reaction SiCl4* → SiCl3* + Cl* on Si-terminated IrSi(011) (axes b < a < c) precovered with 2.5 CH2CHCH2 per nm², 1.57 nm² of surface per periodic cell by r2SCAN+rVV10//rev-vdW-DF2 (remark: the same calculation in rev-vdW-DF2 missed its lab check on clean surfaces' barriers; the barrier may be too high, as the path starts above the reactants' lowest state) → activation energy from the adsorbed reactant 1.61 eV, ETS − E(gas-phase reactant) 1.18 eV, change in apparent activation energy relative to the clean surface, both measured from the gas phase 0.89 eV
reaction Ru(cod)(CO)3* → Ru(CO)3* + cod* on Ru(0001) precovered with 10.1 H per nm², 1.59 nm² cell, cod: 1,5-cyclooctadiene by rev-vdW-DF2 (remark: this method missed its lab check on clean surfaces' barriers; a bond is so stretched that an adsorbate may be little more than its pieces; a ligand is bound by another atom than usual; the search may have missed a lower arrangement of the layer; only an estimate, as no saddle converged) → activation energy from the adsorbed reactant 2.61 eV
reaction Rh(cod)(Cp)* → Rh(cod)* + (Cp)* on Rh(111) precovered with 1.3 (Cp) per nm², 1.57 nm² cell, cod: 1,5-cyclooctadiene by r2SCAN+rVV10//rev-vdW-DF2 (remark: the same calculation in rev-vdW-DF2 missed its lab check on clean surfaces' barriers; the path may rise further; only an estimate, as no saddle converged; the slab's lower magnetic state isn't used) → activation energy from the adsorbed reactant 0.63 eV
decomposition of SiH4* to SiH3* + H* over silicon-terminated Mo3Si(110) with preadsorbed iodine (6.7 atoms/nm²), 1.35 nm² of surface per periodic cell by RPBE//rev-vdW-DF2 (remark: an adsorbed state may be short-lived; the layer rearranges into a higher form than its reference, and a lower one may exist) → activation energy from the adsorbed reactant 1.52 eV
surface reaction Si3H8(ads) → SiH3SiH2SiH2(ads) + H(ads) on Ni/Si-terminated NiSi(111) initially covered with CH2CHCH2 at 1.7 per nm², 1.16 nm² of surface per periodic cell by rev-vdW-DF2 (remark: this method missed its lab check on clean surfaces' barriers; the saddle has no imaginary mode on a rigid slab; the saddle is mainly another motion than the bond's breaking) → activation energy from the adsorbed reactant 0.11 eV, Ea,rev (from separately adsorbed products) 1.34 eV
decomposition of SiCl4* to SiCl3* + Cl* over silicon-terminated TaSi2(10-12) with preadsorbed tantalum (17.7 atoms/nm²), 1.53 nm² of surface per periodic cell by optB88-vdW//rev-vdW-DF2 (remark: the same calculation in rev-vdW-DF2 missed its lab check on clean surfaces' barriers; the surface itself rearranges; an adsorbed state may be short-lived; it may split as it lands; the layer has a lower arrangement that the search missed; the path may rise further; only an estimate, as no saddle converged; further bonds break past the saddle) → activation energy from the adsorbed reactant 0.04 eV
conversion of adsorbed Mo((CH3)3CN)2(N(CH3)2)2 into Mo((CH3)3CN)2(CH3NCH2)(N(CH3)2) and an H atom, both adsorbed, on molybdenum (321) precovered by 16.2 B atoms per square nanometre, 1.67 nm² of surface per periodic cell by r2SCAN+rVV10//rev-vdW-DF2 (remark: the same calculation in rev-vdW-DF2 missed its lab check on clean surfaces' barriers; an adsorbed state may be short-lived; the barrier may be far too high, as the path may not begin at the reactant's lowest pose; only an estimate, as no saddle converged) → activation energy from the adsorbed reactant 1.65 eV
CH3N(CH3)CH2CH2N_ads → CH3N(CH2)CH2CH2N_ads + H_ads on aluminum-terminated Ni2Al3(10-11) by optB88-vdW//rev-vdW-DF2 (remark: the same calculation in rev-vdW-DF2 missed its lab check) → activation energy from the adsorbed reactant 1.45 eV
the reaction CH3CHCH2* → CH2CHCH2* + H* on Si-terminated PtSi(011) (axes b < a < c) precovered with 12.7 Pt per nm², 1.58 nm² cell by RPBE//rev-vdW-DF2 (remark: the surface itself rearranges; the layer rearranges into a lower form than its reference; the layer has a lower arrangement that the search missed; counts from the reactant's rearranged layer; the layer is metastable) → activation energy from the adsorbed reactant 0.79 eV
the reaction SiHCl3* → SiCl3* + H* on Si-terminated CoSi2(111) precovered with 3.6 CO per nm², 1.12 nm² cell by RPBE//rev-vdW-DF2 (remark: the reactant is unbound in this method, so this means little) → activation energy from the adsorbed reactant 0.95 eV
Al(CH3CH(CH2)CH3)2 → Al(CH3CH(CH2)CH3) + CH3CH(CH2)CH3 (all species adsorbed, RuAl(110), Al/Ru termination) by optB88-vdW//rev-vdW-DF2 (remark: the same calculation in rev-vdW-DF2 missed its lab check) → activation energy from the adsorbed reactant 0.14 eV
reaction Al(dmap)Cl2* → AlCl2* + dmap* on Al/Cu-terminated θ-CuAl2(101), dmap: 1-dimethylamino-2-propoxide by r2SCAN+rVV10//rev-vdW-DF2 (remark: the same calculation in rev-vdW-DF2 missed its lab check) → activation energy from the adsorbed reactant 1.55 eV, ETS − E(gas-phase reactant) -0.40 eV
the reaction SiHCl3* → SiHCl2* + Cl* on Si-terminated NbSi2(10-12) precovered with 7.8 CH3 per nm², 1.53 nm² cell by r2SCAN+rVV10//rev-vdW-DF2 (remark: the same calculation in rev-vdW-DF2 missed its lab check on clean surfaces' barriers; the surface itself rearranges; the barrier may be too high, as the path starts above the reactants' lowest state; the layer rearranges into a higher form than its reference, and a lower one may exist; may include a further rebuilding of the surface; the barrier may be too low, as DFT didn't follow the whole path) → activation energy from the adsorbed reactant 2.73 eV, Ea,rev (from separately adsorbed products) 2.81 eV
bond scission in Ta(CO)2* to give Ta(CO)* and CO* on the N-terminated ε-TaN(10-11) slab by RPBE//rev-vdW-DF2 (remark: the top lies below the separated reactants or products) → activation energy from the adsorbed reactant 0.55 eV
the reaction ZrHBr3* → ZrBr3* + H* on Al-terminated D023-ZrAl3(110) by rev-vdW-DF2 (remark: this method missed its lab check) → activation energy from the adsorbed reactant 0.66 eV
cyclo[CH(SiI)CHCHCHCH]* → (Cp)* + SiI* on the Si/Ti-terminated C54-TiSi2(131) surface (axes a < b < c) by rev-vdW-DF2 (remark: this method missed its lab check) → activation energy from the adsorbed reactant 0.80 eV
the reaction Hf(CH3O)(MeCp)2(NH2)* → Hf(CH3OH)(MeCp)2(NH)* on Hf/N-terminated HfN(100) by RPBE//rev-vdW-DF2 (remark: the barrier may be far too high, as the path may not begin at the reactant's lowest pose; the top lies below the separated reactants or products) → activation energy from the adsorbed reactant 2.00 eV
the reaction NiCp(NO)* → Ni(NO)* + (Cp)* on Al/Ni-terminated NiAl(110) precovered with 3.0 (Cp) per nm², 1.64 nm² cell by r2SCAN+rVV10//rev-vdW-DF2 (remark: the same calculation in rev-vdW-DF2 missed its lab check on clean surfaces' barriers; a lower path may have been missed; only an estimate, as no saddle converged) → activation energy from the adsorbed reactant 2.62 eV, ETS − E(gas-phase reactant) 0.67 eV
the reaction Ni(CO)4* → Ni(CO)3* + CO* on Si-terminated NiSi2(111) precovered with 5.2 I per nm², 1.15 nm² cell by rev-vdW-DF2 (remark: this method missed its lab check on clean surfaces' barriers; only an estimate, as no saddle converged) → activation energy from the adsorbed reactant 0.87 eV, ETS − E(gas-phase reactant) 0.53 eV
the reaction SiH2I2* → SiH2I* + I* on Si-terminated tetragonal MoSi2(112) precovered with 3.6 (Cp) per nm², 1.65 nm² cell by rev-vdW-DF2 (remark: this method missed its lab check on clean surfaces' barriers; the layer rearranges into a higher form than its reference, and a lower one may exist; the search may have missed a lower arrangement of the layer) → activation energy from the adsorbed reactant 1.07 eV, Ea,rev (from separately adsorbed products) 1.02 eV, ETS − E(gas-phase reactant) 0.66 eV
reaction Ir(C2H4)2(Cp)* → Ir(C2H4)2* + (Cp)* on Ir(111) precovered with 1.9 (Cp) per nm², 1.61 nm² of surface per periodic cell by r2SCAN+rVV10//rev-vdW-DF2 (remark: the same calculation in rev-vdW-DF2 missed its lab check on clean surfaces' barriers; the layer has a lower arrangement that the search missed; the path may rise further; only an estimate, as no saddle converged) → activation energy from the adsorbed reactant 1.06 eV
CH3CHC* → CH2CHC* + H* step on the (001) face of Al/Cu-terminated η2-CuAl, indexed with b < c < a by rev-vdW-DF2 (remark: this method missed its lab check; the barrier may be too low, as DFT didn't follow the whole path) → activation energy from the adsorbed reactant 1.15 eV
the reaction PH2* → PH* + H* on Si-terminated Mo5Si3(110) by RPBE//rev-vdW-DF2 (remark: the barrier may be too low, as DFT didn't follow the whole path) → activation energy from the adsorbed reactant 1.04 eV
Al(CH3)3* → Al(CH3)2* + CH3* on the (111) face of Al3Sc, Al/Sc-terminated, with 2.5 acac nm⁻² preadsorbed, 2.03 nm² cell, acac: acetylacetonate by RPBE//rev-vdW-DF2 (remark: the layer rearranges into a higher form than its reference, and a lower one may exist; the reactant is unbound in this method, so this means little) → activation energy from the adsorbed reactant 0.69 eV